Computed values

formula & system & functional & remark & quadrupole coupling C_Q of ¹⁷O [MHz] \\
\hline
amorphous InGaZnO4 & O atom (bonded to 1 In, 2 Ga and 1 Zn; 3.53 Å from the defect) at an O vacancy holding one H (charge +1; as H on metal; the missing O was bonded to 1 In, 1 Ga and 1 Zn; nearest metals Ga at 1.7 Å, Zn at 2.1 Å, In at 2.3 Å, Zn at 2.8 Å and Zn at 3.0 Å) & LAK on r2SCAN geometries & such values missed their lab check; a learned potential made the glass & -3.25 \\